{"formula": "PtSn4", "sg": "No. 125", "xc": "DFT (PBEsol)", "formation enthalpy [eV atom⁻¹]": -0.32}
{"formula": "Au5In", "sg": "P2/m", "xc": "vdW-DF3-opt1", "remark": "doubtful: it includes the strain energy of another functional's geometry", "formation enthalpy [eV atom⁻¹]": -0.07}
{"formula": "ScCuGe", "sg": "P-62m", "xc": "PET-OMAD-S (machine-learned potential)", "formation enthalpy [eV atom⁻¹]": -0.72}
{"formula": "La2FeGe4", "sg": "No. 38", "xc": "r2SCAN meta-GGA", "remark": "doubtful", "formation enthalpy [eV atom⁻¹]": -0.62}
{"formula": "BaCaAg2TeSF2", "sg": "Imm2", "xc": "HSE06 hybrid DFT", "formation enthalpy [eV atom⁻¹]": -2.08}
{"formula": "Ir2PdGa3", "sg": "No. 123", "xc": "r2SCAN+SOC", "remark": "doubtful: it includes the strain energy of another functional's geometry", "formation enthalpy [eV atom⁻¹]": -0.46}
{"formula": "La3UAs4", "sg": "No. 221", "xc": "r2SCAN meta-GGA", "formation enthalpy [eV atom⁻¹]": -1.67}
{"formula": "NbO2", "sg": "No. 2", "observed": "NbO2 (I41/a): formation enthalpy -795 kJ/mol (298 K)", "xc": "MACE-MPA-0 (machine-learned potential)", "formation enthalpy [eV atom⁻¹]": -2.55}
{"formula": "Sn3Ge2C3", "sg": "R3m", "xc": "DFT (PBEsol)", "formation enthalpy [eV atom⁻¹]": 0.76}
{"formula": "BeCuSeTe", "sg": "No. 9", "xc": "vdW-DF-cx", "remark": "doubtful: it includes the strain energy of another functional's geometry", "formation enthalpy [eV atom⁻¹]": -0.25}
{"formula": "MgZn5STe2Se3", "sg": "No. 6", "xc": "r2SCAN meta-GGA", "formation enthalpy [eV atom⁻¹]": -0.85}
{"formula": "YAl", "sg": "No. 63", "xc": "HSE06 hybrid DFT", "remark": "doubtful: it includes the strain energy of another functional's geometry", "formation enthalpy [eV atom⁻¹]": -0.49}